Computed values

* Ge3Si (P-4m2): DFT-r2SCAN formation energy 0.0 eV per atom
* Pt5Sn intermetallic (P-62m): DFT-PBEsol formation energy -0.2 eV per atom
* Sr2Pt2Al intermetallic (Immm): SCAN (remark: doubtful: it includes the strain energy of another functional's geometry) formation energy -1.1 eV per atom
* LiInTe2 (P3m1): DFT-r2SCAN formation energy -0.7 eV per atom
* MoCuAl4 intermetallic (R-3m): PET-MAD-S 1.6 (machine-learned potential) formation energy 0.1 eV per atom
* Br2I4InNaSr2 (P1): GAM (remark: doubtful: it includes the strain energy of another functional's geometry) formation energy -1.5 eV per atom
* vanadium rhenium phosphide VReP2 (P-3m1): PET-OMat-S (machine-learned potential) formation energy -0.5 eV per atom
* iridium cobalt silicide IrCoSi2 (P2_1): optB88-vdW (remark: doubtful: it includes the strain energy of another functional's geometry) formation energy -0.5 eV per atom
* Li2ZnSiS4 (Pmn21): PBEsol+D3 formation energy -1.1 eV per atom
* ScAu2AgGa2 intermetallic (P-3m1): DFT-PBEsol formation energy -0.5 eV per atom
* yttrium silver silicide Y2AgSi (Fm-3m): MS-PBEl formation energy -0.5 eV per atom
* potassium sodium lithium telluride KNaLi2Te2 (P4mm): DFT-PBEsol formation energy -1.0 eV per atom
* CaAu5 intermetallic (F-43m): PET-MAD-S 1.6 (machine-learned potential) formation energy -0.4 eV per atom
* Au2Se3Si (Cc): DFT (LDA) formation energy -0.1 eV per atom
* TiRhIrIn intermetallic (F-43m): DFT-HSE06 (remark: doubtful: it includes the strain energy of another functional's geometry) formation energy -0.8 eV per atom
* Br2Cl4CsHfRb (I-4m2): DFT-PBEsol formation energy -2.0 eV per atom